First-principles data

Q: What does r2SCAN give for the (11-20) surface of BaScIrO6 (space group P312) (10.6 Å film)?
A: The net spin moment is 0.11 Bohr magnetons per atom.